Formula	Symmetry	Functional	Electronic density of states near the Fermi level (within about 0.2 eV) [states/eV per atom]	Average band velocity magnitude at EF [10⁵ m/s]
Nb₂GaC	R3m, no. 160	DFT (r2SCAN)	0.380	4.956